2H-WSe$_{2}$ in P6$_{3}$/mmc, tantalum replacing tungsten (Ta$_{W}$), 2H polytype, at the measured lattice, charge -1, atom: Se with 2 W at 2.53 Å and 1 Ta at 2.56 Å, 2.6 Å from the defect
functional: HSE06 ΔSCF on r²SCAN geometries
remark: such values missed their lab check, which had only other elements
binding-energy shift of the Se 3d photoemission peak from its position in the defect-free material: -0.62 eV

pristine amorphous Al$_{2}$O$_{3}$ surface, reaction AlCl3(PMe3)* + PMe3(g) → AlCl3(PMe3)2* at a top Al atom (originally bonded to 3 O), A = 1.11 nm² per surface cell
functional: RPBE//r²SCAN+rVV10
remark: not checked against measurements; a state may be metastable; one patch of a glass that a learned potential made
reaction energy ΔE for taking up the ligand: 1.02 eV

Sn-doped SiGe (F-43m, 8.7×10²⁰ cm⁻³, 3.7% of Ge sites substituted), neutral dopants arranged periodically in an ordered alloy, fixed undoped r2SCAN cell, without spin-orbit interaction
functional: r2SCAN
remark: not checked against measurements
number of mobile carriers per dopant in the bands of the host: 0.00

amorphous In-Ga-Zn oxide (In:Ga:Zn = 2:1:1), O atom (bonded to 2 In and 1 Zn at 2.00 to 2.12 Å), defect-free, quenched sample 5
functional: r2SCAN
remark: such values missed their lab check; a learned potential made the glass
nuclear quadrupole coupling constant C_Q of ¹⁷O: 6.08 MHz
electric-field-gradient (EFG) asymmetry η: 0.47

TaCl$_{2}$Br$_{3}$ → TaClBr$_{3}$ + Cl (gas phase)
functional: ωB97M-V//ωB97X-D3(BJ)
remark: not checked against measurements
0 K bond dissociation energy: 3.42 eV

monoclinic (P21/c) HfO2 with La on 12.5% of the cation sites and compensating vacancies on 3.12% of the O sites, with the dopants clustered on neighbouring sites, Hf$_{28}$La$_{4}$O$_{62}$ periodic cell, no epitaxial constraint, relaxed lattice
functional: r2SCAN
average low-frequency dielectric constant at constant strain: 22.0
smallest eigenvalue of the static ε$_{r}$ tensor at zero strain change: 18.0
middle principal static relative permittivity at fixed strain: 21.5
largest principal low-frequency dielectric constant, clamped (fixed strain): 26.6

an O vacancy near the interface of amorphous Al2O3 on amorphous In3GaZn2O8, 1.4 Å into the amorphous Al2O3 from interface 2, total charge +2, reaction: H in the O vacancy + H on a nearby anion → the vacancy + H2
functional: HISS
remark: one path at one site in one model; the reactants have a lower arrangement; not checked against measurements
activation barrier in the forward direction: 1.36 eV

AlMe3 adsorbed on GaN(0001), with three F for every four top Ga atoms, molecular adsorption, coverage 0.95 nm⁻²
functional: r²SCAN+rVV10
remark: the slab has an unscreened polarization field; at best metastable, as a reacted form is lower in r2SCAN+rVV10; a bond of the surface opens
shortest bond from adsorbate C to surface Ga: 2.04 angstrom
shortest bond from adsorbate Al to surface F: 1.74 angstrom
largest adsorption-induced change in Al-C bond length: 0.121 angstrom
largest adsorption-induced change in C-H bond length: 0.014 angstrom

tetragonal-phase ZrO$_{2}$ with space group P42/nmc, +3% biaxial strain relative to the polar phase's (111) plane, lowest-energy orientation for this phase
functional: r²SCAN+rVV10
remark: the tetragonal cell is distorted, and is tetragonal only on average; the atoms moved further after the cell was relaxed, which leaves some stress
Born effective charge Z* of Zr (average): 5.36 e
Born effective charge Z* of O (average): -2.68 e

rock salt ZnO with uncompensated vacancies on 4.17% of the O sites, Zn$_{48}$O$_{46}$ periodic cell, no epitaxial constraint, relaxed lattice
functional: r2SCAN
remark: the same calculation in r2SCAN+rVV10 missed its lab check
relative energy with respect to the wurtzite phase: 231.2 meV per formula unit

amorphous In-Ga-Zn oxide (In:Ga:Zn = 5:1:6), In atom (with a share of the trapped electrons; neighbours O at 2.10, 2.12 and 2.15 Å; nearest metal Zn at 2.91 Å; 3.0 Å from the defect) at interstitial H (charge -1; as a hydroxyl; nearest metals In at 2.5 Å, In at 2.6 Å, Zn at 2.6 Å, Zn at 2.7 Å and In at 2.9 Å)
functional: LAK ΔSCF on r²SCAN geometries
remark: not checked against measurements; a learned potential made the glass; it may ionize in a larger cell; metals trap two of the electrons, and in HSE06 such forms are almost never as stable as charge +1; includes a lasting rearrangement of the glass; without the cell's charged background, about 0.2 eV higher per unit of positive charge
core-electron binding energy shift ΔCEBE of In 3d from the In mean in the defect-free film: -0.35 eV

gas-phase ion-pair formation e⁻ + SiH(vinyl) → SiH⁺ + C2H3⁻ + e⁻
functional: B2GP-PLYP-D3(BJ)//ωB97X-D3(BJ)
remark: not checked against measurements
thermochemical threshold E$_{th}$(0 K): 10.86 eV

α-cristobalite SiO2(101) with 4.9 single silanols per nm², reaction O-Mo(NMe2)3* → O-Mo(NMe2)(NMeCH2)* + HNMe2 (hydrogen transfer between ligands; following O-H* + Mo(NMe2)4 → O-Mo(NMe2)3* + HNMe2; the grafted Mo is bonded to one O of the surface), 1.63 nm² cell
functional: r²SCAN+rVV10
product-state bond length of the newly formed Mo–C bond: 2.11 angstrom

a-In-Ga-O (cation ratio In:Ga = 1:2), In atom (neighbours O at 2.05, 2.05, 2.13, 2.19 and 2.23 Å; nearest metal Ga at 3.11 Å; 4.66 Å from the defect) at an O vacancy (charge +1; the missing O was bonded to 3 Ga; nearest metals Ga at 1.8 Å, Ga at 2.3 Å, Ga at 2.7 Å, Ga at 2.9 Å and Ga at 3.0 Å)
functional: HSE06 on r²SCAN geometries
remark: a learned potential made the glass; it may ionize in a larger cell; this form is never the stable one in HSE06
s-orbital spin population in the atom's PAW sphere: 0.004 electrons
on-site p spin magnetisation within the PAW radius: 0.002 electrons
net spin of d character in the atom's projector augmented-wave sphere: 0.001 electrons

breaking of the Si-Si bond by HF in aqueous solution (SiGe modeled as the cluster SiH(GeH$_{3}$)(SiH$_{3}$)-SiH$_{3}$), associative pathway, 3 additional explicit waters, etchant concentration 1 mol/L
functional: r²SCAN-D4/SMD//B3LYP-D4
remark: this method missed its lab check; the change with temperature is unreliable
log10(k$_{Eyring}$/s⁻¹) per bond at 80 °C with 1 mol/L etchant: -6.5

a-InGaZnO$_{4}$:O_i, at a site where it rests at charge 0 as a peroxide ion, with O bonded to Zn at 1.97 Å, Zn at 2.02 Å, In at 2.52 Å, and O bonded to Ga at 1.92 Å, In at 2.23 Å, Fermi level at the conduction band minimum, against ½O2
functional: HISS
remark: a learned potential made the glass; not checked against measurements, and a related check on crystals missed; a single hole may be bound too weakly; one site in one model; a lower form of another sort isn't counted
ΔE$_{f}$ (charge -1): 0.13 eV